Simulation summary

Calculations on Zn adatom on a free-standing 1T-ZrS2 monolayer with a nearest-neighbour S divacancy across the layer, one vacancy in the top and one in the bottom face (at the transition state for passing through) with r²SCAN+rVV10 yield a nearest-neighbour Zn–S distance of 2.52 Å.